| Compound | Symmetry | Functional | Largest normal-mode wavenumber at the simulation cell's Brillouin-zone center [1/cm] | Excess enthalpy over a mechanical mixture of Pmm2 Ga3AlAsSb3 and Pmm2 Ga3AlAsP3 [meV/atom] |
|---|---|---|---|---|
| Ga3AlAsSb2P | Pm, monoclinic | HSE | 410.7 | 19.33 |